## RbNiRuCl6 in P312
r2SCAN+U+rVV10 shifted to the HSE06 gap results
calculated onset above band gap: 0.10 eV
onset of direct absorption at 10 per μm: 3.78 eV
direct absorption at 589 nm: 0.00 per μm
efficiency of an ideal solar cell 0.5 μm thick by direct absorption: 10.1 %